DFT results

- a 6-atom W cluster on bare monoclinic WO3(001), lowest form found, unreacted with the surface: r2SCAN+rVV10 (remark: this method missed its lab check; includes a change of depth between the clusters; rests on an intact structure that is metastable against reacting with the surface) E_frag (4 + 2 atoms, fragments adsorbed) 0.76 eV
- 6-atom magnesium nucleus on the clean GaAs(110) surface, most stable cluster geometry obtained, surface reaction not included: PBEsol (remark: the same calculation in r2SCAN+rVV10 missed its lab check; a larger cell may hold a lower, longer shape; the flat form isn't level) E_frag (4 + 2 atoms, fragments adsorbed) 0.77 eV